Computed values

Formula & Theory & Remark & ΔE_rxn (electronic) [eV] & ΔG_rxn (200 °C, each gas at 1 bar) [eV] & ΔG_rxn (300 °C, each gas at 1 bar) [eV] & ΔG_rxn (400 °C, each gas at 1 bar) [eV] \\
\hline
reaction Ni(EtCp)2(g) + 7/4 HCHO(g) → Ni(s) + 9/4 cyclo[C(CHCH3)CHCHCHCH](g) + 7/4 H2O(g) & RPBE//rev-vdW-DF2 & this method missed its lab check, putting depositions too far uphill & -0.83 & -1.75 & -1.93 & -2.12 \\
overall deposition reaction WF6(g) + 2 (CH3)2NNH2(g) → W(s) + 2 CH3NCH2(g) + N2(g) + 6 HF(g) & r2SCAN+rVV10//rev-vdW-DF2 & this method missed its lab check, putting depositions too far uphill & 4.40 & -0.28 & -1.16 & -2.05 \\